rhombohedral ordered In0.5Al0.5N in R3m, No. 160 by GGA-PBE => calculated VBM–CBM gap 0.95 eV; vs measured: In0.5Al0.5N (alloy, wurtzite, P63mc): optical gap = 2.56 eV (film, sputtered on sapphire, degenerate n-type 10^20-10^21 cm-3, Burstein-Moss shifted)
monoclinic PtHgO2 in P21/c, No. 14 by GGA-PBE => calculated VBM–CBM gap 0.39 eV